Computed values

## Ca₃Cu₂Al₇ (space group No. 166)
DFT (r2SCAN) results
remark: metallic, and in good metals electrons carry most of the heat
bulk over shear modulus: 1.36
longitudinal sound speed: 6.70 km/s
transverse sound speed: 4.08 km/s
mean sound speed: 4.50 km/s
Debye temperature: 502 K
minimum lattice thermal conductivity: 1.2 W/(m K)

## LaCo2SiC (space group Cmcm)
DFT (r2SCAN) results
remark: metallic, and in good metals electrons carry most of the heat
bulk over shear modulus: 1.66
longitudinal sound speed: 6.01 km/s
transverse sound speed: 3.47 km/s
mean sound speed: 3.86 km/s
Debye temperature: 474 K
minimum lattice thermal conductivity: 1.2 W/(m K)

## La₃Cu₇Zn₂ (space group No. 166)
DFT (r2SCAN) results
remark: metallic, and in good metals electrons carry most of the heat
bulk over shear modulus: 2.85
longitudinal sound speed: 3.91 km/s
transverse sound speed: 1.91 km/s
mean sound speed: 2.15 km/s
Debye temperature: 247 K
minimum lattice thermal conductivity: 0.64 W/(m K)

## LiTa3O8 (space group P21/c)
DFT (r2SCAN) results
bulk over shear modulus: 1.70
longitudinal sound speed: 5.12 km/s
transverse sound speed: 2.94 km/s
mean sound speed: 3.26 km/s
Debye temperature: 431 K
minimum lattice thermal conductivity: 1.2 W/(m K)

## Ca₂ZrTiGe₂O₁₀ (space group No. 2)
DFT (r2SCAN) results
bulk over shear modulus: 1.88
longitudinal sound speed: 6.86 km/s
transverse sound speed: 3.83 km/s
mean sound speed: 4.26 km/s
Debye temperature: 545 K
minimum lattice thermal conductivity: 1.5 W/(m K)

## Y5In2Bi (space group I4/mcm)
DFT (r2SCAN) results
remark: metallic, and in good metals electrons carry most of the heat
bulk over shear modulus: 2.01
longitudinal sound speed: 3.92 km/s
transverse sound speed: 2.14 km/s
mean sound speed: 2.39 km/s
Debye temperature: 231 K
minimum lattice thermal conductivity: 0.48 W/(m K)

## TaNb₅Mo₆ (space group No. 71)
DFT (r2SCAN) results
remark: metallic, and in good metals electrons carry most of the heat
bulk over shear modulus: 2.93
longitudinal sound speed: 5.73 km/s
transverse sound speed: 2.78 km/s
mean sound speed: 3.12 km/s
Debye temperature: 364 K
minimum lattice thermal conductivity: 0.96 W/(m K)

## Nb₆WMo₅ (space group No. 71)
DFT (r2SCAN) results
remark: metallic, and in good metals electrons carry most of the heat
bulk over shear modulus: 2.95
longitudinal sound speed: 5.74 km/s
transverse sound speed: 2.77 km/s
mean sound speed: 3.11 km/s
Debye temperature: 363 K
minimum lattice thermal conductivity: 0.96 W/(m K)

## RhAl₂ (space group No. 227)
DFT (r2SCAN) results
remark: metallic, and in good metals electrons carry most of the heat
bulk over shear modulus: 2.13
longitudinal sound speed: 6.28 km/s
transverse sound speed: 3.38 km/s
mean sound speed: 3.77 km/s
Debye temperature: 456 K
minimum lattice thermal conductivity: 1.2 W/(m K)

## Zr₃PN (space group No. 63)
DFT (r2SCAN) results
remark: metallic, and in good metals electrons carry most of the heat
bulk over shear modulus: 1.69
longitudinal sound speed: 6.98 km/s
transverse sound speed: 4.02 km/s
mean sound speed: 4.46 km/s
Debye temperature: 526 K
minimum lattice thermal conductivity: 1.3 W/(m K)

## Sc4Sb3Te (space group Cmmm)
r²SCAN+rVV10 results
remark: metallic, and in good metals electrons carry most of the heat
bulk over shear modulus: 1.64
longitudinal sound speed: 4.86 km/s
transverse sound speed: 2.82 km/s
mean sound speed: 3.13 km/s
Debye temperature: 318 K
minimum lattice thermal conductivity: 0.68 W/(m K)

## Sr₃P₂ (tristrontium diphosphide) (space group No. 164)
r²SCAN+rVV10 results
bulk over shear modulus: 2.09
longitudinal sound speed: 4.07 km/s
transverse sound speed: 2.20 km/s
mean sound speed: 2.46 km/s
Debye temperature: 235 K
minimum lattice thermal conductivity: 0.48 W/(m K)